Simulation summary

Formula; Case; Method; Remark; Result
Cl-terminated Si0.5Ge0.5(100)-(2×1) surface with one Cl per dimer atom; "etch step (*Si)SiCl3 + *Ge-Cl → *Si-*Ge + SiCl4(g) (SiCl4 leaving, with a neighbour's Cl; once the site has reacted with 2 Cl2), 1.22 nm² cell"; RPBE//r2SCAN+rVV10; "r2SCAN+rVV10 missed its lab check on barriers; includes the strain of a crowded layer; one random arrangement of the alloy"; activation barrier 0.12 eV
OH-terminated α-quartz SiO2(0001) (geminal silanols, 9.7 OH/nm²); "etch step (*O)Si(OH)3 + H2O(g) + H2O(g) → *OH + H2O(g) + Si(OH)4(g) (H2O breaking the last Si-O back bond, with a second H2O as the proton's relay; once the site has reacted with 1 H2O), 1.44 nm² cell"; HSE06-D3(BJ)//r2SCAN+rVV10 with a ωB97M-V cluster correction; "r2SCAN+rVV10 missed its lab check on barriers; a higher saddle may lie on the way"; "activation barrier (from the adsorbed state) 2.35 eV; transition-state energy (relative to the separated reactants) 1.23 eV; reverse barrier (from the adsorbed products) 2.18 eV"
otherwise chlorine-terminated Si(001) 2x1 surface with rebonded SB-type steps; reaction CH3* + H* → CH4(g) (recombinative desorption) at two neighbouring rebonded atoms at a step's foot (Si-CH3 and Si-H), 4.73 nm² cell; rev-vdW-DF2//r2SCAN+rVV10; "r2SCAN+rVV10 missed its lab check on barriers; a state with two lone dangling bonds may have a lower, spin-polarized form"; "activation barrier 2.79 eV; reverse barrier (from the adsorbed products) 0.77 eV"
bare TiN(100); "reaction Ru(EtCp)(dmpd) → Ru(EtCp)* + dmpd* (Ru(EtCp)(dmpd) = (2,4-dimethylpentadienyl)(ethylcyclopentadienyl)ruthenium) at a full inhibitor layer of bis(dimethylamino)dimethylsilane (bound by SiMe2(NMe2)2 → SiC4H12N* + C2H6N*; 1.1 per nm²), less one molecule per cell,, 1.78 nm² cell"; r2SCAN+rVV10; "not checked against measurements; from a constrained structure, not a true saddle; its electronic state is in doubt"; activation barrier (from the adsorbed state) 2.46 eV
amorphous HfO2 with 6.7×10¹⁴ OH/cm²; "reaction toluidine → toluidine* (which only swaps a proton with the surface; toluidine = p-toluidine), 1.19 nm² cell"; HSE06-D3(BJ)//r2SCAN+rVV10; "r2SCAN+rVV10 missed its lab check on barriers; one patch of a glass that a learned potential made; the step only swaps a proton, and leaves the molecule whole"; "activation barrier (from the adsorbed state) 1.20 eV; transition-state energy (relative to the separated reactants) -0.50 eV"
amorphous TiO2 with 4.1×10¹⁴ OH/cm²; reaction Mo(cht)(CO)3 → Mo(cht)(CO)2* + CO (Mo(cht)(CO)3 = tricarbonyl(cycloheptatriene)molybdenum), 1.46 nm² cell; r2SCAN+rVV10; "this method missed its lab check on barriers; one patch of a glass that a learned potential made"; "activation barrier (from the adsorbed state) 1.60 eV; transition-state energy (relative to the separated reactants) 0.50 eV"
clean (0001) surface of cobalt; "reaction AcOH → C2H3O2* + H* (by C-H scission; AcOH = acetic acid), 0.84 nm² cell"; RPBE//r2SCAN+rVV10; r2SCAN+rVV10 missed its lab check on barriers; "activation barrier (from the adsorbed state) 1.46 eV; transition-state energy (relative to the separated reactants) 1.38 eV"
4H-SiC(11-20) with H on all other sites; "reaction PH3(g) → PH2* + H* (dissociative adsorption; PH2 goes to the Si atom and H to the C atom) at two bonded surface atoms (bare Si and bare C), 1.07 nm² cell"; rev-vdW-DF2//r2SCAN+rVV10; r2SCAN+rVV10 missed its lab check on barriers; "activation barrier (from the adsorbed state) 0.54 eV; transition-state energy (relative to the separated reactants) -0.25 eV; reverse barrier 2.62 eV"
H-covered Ge(001)-2×1, strained by −1.5% in its plane; reaction H* + H* → H2(g) (recombinative desorption) at the two atoms of one dimer (Ge-H and Ge-H), 2.48 nm² cell; RPBE//r2SCAN+rVV10; r2SCAN+rVV10 missed its lab check on barriers; "activation barrier 1.95 eV; reverse barrier (from the adsorbed products) 1.09 eV"
amorphous Si3N4 with 4.3 NH2 and 4.3 NH per nm²; reaction N-H* + SiHCl3 → N-SiCl3* + H2, 1.16 nm² cell; r2SCAN+rVV10; "this method missed its lab check on barriers; includes a surface proton's move; its edge-sharing tetrahedra may be unusually reactive; one patch of a glass that a learned potential made; other bonds change too; the slab has a lower form"; activation barrier (from the adsorbed state) 0.93 eV
amorphous Si:H at 10 at.% H concentration (cell composition H12Si108); reaction Si-H + H2O → Si-OH + H2 of one molecule with one Si-H bond, at one 1.5 Å bond picked as typical, with the attacked Si bonded to 2 H and 2 Si, and the leaving H to 1 Si; r2SCAN on r2SCAN+rVV10 geometries; "barely checked against measurements; a learned potential made the glass; probably about 0.2 eV too low, to judge by coupled cluster on molecules"; activation barrier (from the molecule's lowest state beside the bond) 1.33 eV
fluorinated monoclinic ZrO2(-111), with 18.0 F per nm²; etch step *ZrF4 + HCl(g) → *ZrF4-Cl + H (on 1 O) (HCl splitting its H-Cl bond), at a site with one Zr that starts bonded to O at 1.97, O at 1.99, O at 2.24, F at 2.02, F at 2.07, F at 2.16 and F at 2.36 Å, 1.33 nm² cell; r2SCAN+rVV10; "not checked against measurements; a lower path may exist; the saddle may be that of another motion; the surface is metastable, as it has a lower form"; "activation barrier (from the adsorbed state) 1.43 eV; transition-state energy (relative to the separated reactants) 1.03 eV; overall barrier (largest rise from any state to a later one) 1.43 eV"